r²SCAN run on C interstitial near the SiO2/4H-SiC(1-100) interface, 5.7 Å into the amorphous SiO2 from interface 1, bonded to 1 O + 1 Si at charge +2, bonded to 1 O + 2 Si at charge -2 (remark: one site in one model; one charge is only metastable; a lower electronic state wasn't relaxed; includes a wider rearrangement of the stack; the defect moves or rebonds away from this site; the same calculation in HSE06 missed its lab check) finished: thermodynamic charge-state transition energy (-1/-2) measured from the valence band top of 4H-SiC = 3.69 eV